| formula | symmetry | functional | band gap by HSE06 [eV] |
|---|---|---|---|
| orthorhombic TiFeRb2O4 | Cmc21 | DFT-HSE06 | 2.91 |
| triclinic Cr2Si4O11 | P1 | DFT-HSE06 | 5.33 |
| rhombohedral EuOHBr | R3m | DFT-HSE06 | 2.52 |
| rhombohedral Gd3NaAs2S2 | R-3m | DFT-HSE06 | 0.47 |